A neutral In-on-Ga antisite (site 2 of 2) in InGa2Al3Sb6 (Cm) (36-atom cell, from the pure elements) was studied in PBEsol, where its formation energy E_f equals 0.16 eV.
Within MS1, a neutral H interstitial in Ag4Al3 (R3) (28-atom cell) is found to have an electronic DOS in a window of about ±0.4 eV centered on the Fermi energy of 0.287 states/eV per atom.
Within PBEsol, La5YP2S4 (P1, No. 1) is found to have an enthalpy of formation of -2.05 eV atom⁻¹.
the NaSnF2Br(010) surface (P21/m, No. 11) (8.1 Å thin film) was studied in HSE12s, where its valence band maximum below the vacuum level equals 6.25 eV.
A neutral Al vacancy in GaAlS3 (R32) (70-atom cell) was studied in r²SCAN, where its largest single-site spin moment (m_max) equals 0.281 Bohr magnetons.
The Ag_Si defect in zircon-type HfSiO4 (substitution level 1/6) was studied in PBEsol, where its total spin magnetic moment of the cell equals 0.999 Bohr magnetons and its largest single-site spin moment (m_max) equals 0.240 Bohr magnetons.
Within r²SCAN, the neutral V_N defect (site 2 of 3) in LuTaN2O (Pmc21, No. 26) (pure-element reservoirs, 40-atom supercell) is found to have a formation energy E_f of 3.77 eV.
Within rVV10, Fe2Te (P-3m1, No. 164) is found to have a unit-cell parameter a of 4.027 Å, a length of lattice vector c of 7.802 Å, a D_calc of 7.253 g/cm³, an average distance from each atom to its closest neighbor of 2.458 Å and an average interlayer distance d of 7.802 Å.
Within HISS, SmCuSb2 (P4/nmm, No. 129) is found to have a net spin moment of 1.46 μ_B/atom.
The (100) surface of Ga2AlN2P (Imm2) (6.8 Å film) was studied in HSE06, where its surface energy γ equals 1.01 J m-2.
Within MACE-MPA-0 (machine-learned potential), the Ta4TiC5(010) surface (Immm, No. 71) (8.8 Å thin film) is found to have a surface energy γ of 2.03 J m-2.
Within HSE06, the Y2NiAl4Si2(101) surface (I4/mmm, No. 139) (8.0 Å thin film) is found to have an electron work function of 3.98 eV.
Within HSE06, AgSnGeSe4 (C2) is found to have a calculated electronic band gap of 0.00 eV.
Within TASK, TlKS (Pnma, No. 62) is found to have an absorption edge at α = 10 μm⁻¹ of 3.816 eV, an optical reflectivity at a wavelength of 589 nm of 14.32 %, an index of refraction at 589 nm of 2.218, a 589 nm extinction coefficient of 0.000, an index of refraction at 193 nm of 1.519 and a 193 nm extinction coefficient of 1.752.
The neutral V_Si defect (8-fold site) in CaZn4Si3 (P4/mmm, No. 123) (32 atoms/cell) was studied in r²SCAN, where its average nearest-neighbor outward relaxation at the defect site equals -0.175 Å and its maximum displacement of a host atom from its unrelaxed position equals 0.177 Å.
Within PBEsol, the neutral Zn_Ga defect in ordered Mg0.75Zn0.25Ga (P-1, No. 2) (32 atoms/cell) is found to have an electronic DOS in a window of about ±0.4 eV centered on the Fermi energy of 0.366 states/eV per atom.